Q: What does DFT (r2SCAN) give for an In atom (bonded to 6 O; 3.82 Å from the defect) at an O vacancy holding one H (charge -1; as H on metal; the missing O was bonded to 3 In; nearest metals In at 1.9 Å, In at 2.0 Å, In at 2.7 Å, Zn at 3.0 Å and Zn at 3.1 Å) in indium zinc oxide (amorphous, 2 In per 1 Zn) (remark: such values missed their lab check, which had only other elements; a learned potential made the glass; it may ionize in a larger cell; metals trap two of the electrons, and in HSE06 such forms are almost never as stable as charge +1)?
A: The quadrupole coupling C_Q of ¹¹⁵In is -94 MHz and the field-gradient asymmetry η is 0.22.

Task: estimate the DFT (r2SCAN) result for an In atom (bonded to 5 O; 3.59 Å from the defect) at interstitial H (charge -1; as H on metal; nearest metals In at 1.8 Å, Zn at 2.0 Å, Ga at 2.7 Å, In at 2.8 Å and Zn at 2.9 Å) in In-Ga-Zn oxide (amorphous, 3:1:2 metal atomic ratio) (remark: such values missed their lab check, which had only other elements; a learned potential made the glass; usually not the lowest form at this charge; includes a lasting rearrangement of the glass).
Answer: quadrupole coupling C_Q of ¹¹⁵In 136 MHz and field-gradient asymmetry η 0.65